{"formula": "orthorhombic K2Zn5P4", "sg": "Cmcm, no. 63", "xc": "r2SCAN", "density-of-states mass of conduction electrons [m0]": 0.38, "effective conduction band density of states (300 K) [cm⁻³]": 5.8e+18, "energy separation to the next conduction band [eV]": 0.23, "hole mass [m0]": 0.54, "hole DOS mass m_dh [m0]": 1.4, "valence band effective density of states N_v at room temperature [cm⁻³]": 4.1e+19}
{"formula": "LiVO2", "sg": "C2/m", "xc": "HSE06", "magnitude of the largest V magnetic moment within atomic spheres [μB]": 1.50}
{"formula": "Rb5GaCl6", "sg": "C2/m", "xc": "r2SCAN+rVV10", "hole effective mass at 13° from [10−1] [m0]": 5.6, "hole effective mass at 13° from [101] [m0]": 7.9, "hole effective mass along [010] [m0]": 39}
{"formula": "trigonal Ba3Sc2AmO9", "sg": "P-3m1, no. 164", "xc": "r2SCAN shifted to the HSE06 gap", "long-wavelength refractive index": 2.19, "ε_∞": 4.80, "refractive index at a wavelength of 589 nm": 2.34, "optical anisotropy Δn in the long-wavelength limit": 0.053, "birefringence at 589 nm": 0.203, "photon energy at which the direct absorption coefficient reaches 1 μm⁻¹ [eV]": 1.97}